Calculated properties

tetragonal Sr2SbBr (101) surface (space group I41/amd), 11.6 Å film / DFT-PBEsol / computed smallest valence-to-conduction band gap at the same k-point: 1.120 eV
monoclinic GaAlPSb (space group Cm) / HISS / computed smallest valence-to-conduction band gap at the same k-point: 1.236 eV
Rb2ZrBr6 (rubidium zirconium bromide), film, in (111) orientation,, about 12 Å thick (on the ordered crystal's own axes), with Cs for the outermost Rb / HISS / computed smallest valence-to-conduction band gap at the same k-point: 4.487 eV
hexagonal LiAuC2 (lithium gold carbide) (space group P-6m2), (11-20) face, 16.9 Å film / DFT (LDA) / computed smallest valence-to-conduction band gap at the same k-point: 1.172 eV